First-principles data

We ran DFT (PBEsol) on La2Ru6InSi3 in Pmm2 ([001] axis strained uniaxially by -1.5%) (remark: doubtful) and found that its longest center-to-vertex distance in the La coordination polyhedron is 3.742 Å.
When orthorhombic La2TiO5 is calculated with DFT (PBE), the longest center-to-vertex distance in the La coordination polyhedron is 2.579 Å.
We ran DFT (PBEsol) on La2BiSb3 in Aem2 (biaxially strained by -1% in the (001) plane) and found that its longest center-to-vertex distance in the La coordination polyhedron is 3.485 Å and its ε⊥ (normal to the (001) plane) is 0.545 %.
We ran DFT (PBEsol) on LaSb2 in Cmcm (-1% biaxial strain in the (001) plane) and found that its longest center-to-vertex distance in the La coordination polyhedron is 3.612 Å and its ε⊥ (normal to the (001) plane) is 0.951 %.
We ran DFT (PBEsol) on La2Ti2O7 in Cmc21 (biaxially strained by -1.5% in the (010) plane) and found that its longest center-to-vertex distance in the La coordination polyhedron is 3.029 Å and its ε⊥ (normal to the (010) plane) is 1.195 %.
We ran DFT (PBE) on La2Ag3Pd3Al4 in Amm2 (-2.4% biaxial strain in the (100) plane) and found that its longest center-to-vertex distance in the La coordination polyhedron is 3.656 Å and its ε⊥ (normal to the (100) plane) is 2.046 %.
We ran DFT (PBEsol) on La2PdNiGa4 in Amm2 and found that its longest center-to-vertex distance in the La coordination polyhedron is 3.418 Å.
We ran DFT (PBEsol) on La2V2O9 in C2/m (at a pressure of 7.5 GPa) and found that its longest center-to-vertex distance in the La coordination polyhedron is 2.603 Å and its ΔV/V0 is -5.035 %.